Calculations on a neutral Rb vacancy defect in tetragonal RbMg4P2As (P4/mmm) (32-atom simulation cell, with respect to the elemental phases) with TPSS (remark: doubtful: it includes the strain energy of another functional's geometry) yield a defect formation energy of 2.93 eV. Calculations on monoclinic Pd2Au5Hg2 (C2/m) with SOGGA yield a formation energy of -0.07 eV/atom. Calculations on Hf2Ti6C5 (Cm) with optPBE-vdW yield a density of electronic states g(E) within roughly 0.4 eV on either side of the Fermi level of 0.510 states/eV per atom. Calculations on a (110)-oriented tetragonal Pt2NiAg surface (P4/mmm) (thickness t = 7.7 Å) with PBEsol+DMFT yield a largest paramagnetic-state d-shell local moment at long times of 0.597 μ_B, a max. d-shell μ_inst of 1.077 μ_B and a QP mass enhancement of 1.736. Calculations on a neutral Cd-on-S antisite in monoclinic CdHg2STe2 (C2) (24-atom supercell) with DSH yield a theoretical largest energy gap near the Fermi level of 1.086 eV and a theoretical gap between the highest occupied and lowest unoccupied levels of 1.086 eV. Calculations on a neutral Th vacancy defect in trigonal ThPtAl (P31m) (54-atom simulation cell, with respect to the elemental phases) with PET-OMat-S (machine-learned potential) yield a defect formation energy of 3.09 eV. Calculations on Mg substituting for Zn in Ba2ZnSi3 (Fmmm) (1 in 4) with DFT-PBEsol yield a substitutional energy of 0.57 eV. With DFT-HSE06, we obtain for a Co-on-Pt substitution (next to 3 In and 9 Pt) in hexagonal Pt5In (P-62m) (3.33% Co substitution) a density of electronic states g(E) within roughly 0.4 eV on either side of the Fermi level of 0.552 states/eV per atom, a DOS spin polarization near E_F of -16.05 %, a M_tot per cell of 7.672 μ_B and a largest single-site spin moment (m_max) of 2.530 μ_B. Calculations on a (100)-oriented orthorhombic Zr2Co2Sn surface (Cmmm) (thickness t = 3.9 Å) with DFT (LDA) yield a WF of 3.58 eV. With DFT-r2SCAN, we obtain for a Mn-on-vanadium substitution (next to 2 Ti, 3 V and 9 W) in trigonal Ti2V5W5 (P3m1) (1-in-15 replacement) a density of electronic states g(E) within roughly 0.4 eV on either side of the Fermi level of 1.083 states/eV per atom. With DFT-r2SCAN, we obtain for a (11-20)-oriented rhombohedral Hf2ZrNbN3 surface (R3m) (thickness t = 7.9 Å) a theoretical E_g of 0.00 eV. With DFT-PBEsol, we obtain for tetragonal Sc2RuBi (P4/mmm) a frequency of the lowest Γ-point optical mode (negative values denote imaginary frequencies) of 57.54 1/cm. With DFT-r2SCAN, we obtain for orthorhombic Sr2Au3Ga (Pmm2) an a of 4.038 Å, a b-axis length of 4.643 Å, a lattice constant c of 8.066 Å, a theoretical density of 9.178 g/cm³, a mean NN distance of 2.846 Å and an average bond length from Ga to its 3 closest atoms of 2.574 Å. Calculations on Ag substituting for Au in SrCaAuSi3 (Fmmm) (1 in 4) with DFT-r2SCAN yield an a of 8.313 Å, a b-axis length of 9.054 Å, a lattice constant c of 14.37 Å, an average bond length at the dopant site (3 nearest neighbors) of 2.452 Å and a lattice volume change on a per-atom basis of 0.312 %. Calculations on a neutral Zn vacancy (site 3 of 3) in ScZn3GaO6 (R3m) (33-atom cell) with DFT-r2SCAN yield an average nearest-neighbor outward relaxation at the defect site of 0.273 Å and a greatest distance moved by any host atom of 0.329 Å. Calculations on a (100)-oriented orthorhombic CdHg2S3 surface (Imm2) (thickness t = 12.4 Å) with HISS yield a VBM depth below vacuum of 6.57 eV. With SCAN+rVV10, we obtain for orthorhombic MnAlSi (Pnma) an orientationally averaged effective hole mass (harmonic average) of 1.207 m_0. With DFT-PBEsol, we obtain for cubic CmO2 (Fm-3m) (remark: doubtful) a density of electronic states g(E) within roughly 0.4 eV on either side of the Fermi level of 0.637 states/eV per atom and a DOS spin polarization near E_F of 100 %. With DFT-PBEsol, we obtain for a slab model of the (100) surface of Ir2CoNi (ca. 7 Å thick) a density of electronic states g(E) within roughly 0.2 eV on either side of the Fermi level of 1.582 states/eV per atom, a DOS spin polarization near E_F of -29.29 % and a largest single-site spin moment (m_max) of 1.667 μ_B. Calculations on monoclinic Al8As3Sb5 (Pm) with DFT-r2SCAN yield an a of 5.971 Å, a b-axis length of 8.478 Å and a lattice constant c of 8.483 Å. With DFT-HSE06, we obtain for a (001)-oriented orthorhombic Au6Ag5Cu surface (Immm) (thickness t = 18.2 Å) (remark: doubtful: it includes the strain energy of another functional's geometry) a surface energy γ of 0.90 J/m^2. Calculations on the (0001) face of rhombohedral scandium(III) telluride (Sc2Te3) (R-3c) (thickness t = 9.9 Å) with DFT-HSE06 yield a theoretical E_g of 1.46 eV. Calculations on orthorhombic copper germanium sulfide (Cu2GeS3) (Imm2) with PET-OMat-S (machine-learned potential) yield a mean atomic volume of 18.8 Å³ per atom. Calculations on a neutral Co vacancy in W2Ru5Co (Amm2) (32-atom cell) with DFT-r2SCAN yield an average nearest-neighbor outward relaxation at the defect site of 0.002 Å and a greatest distance moved by any host atom of 0.052 Å.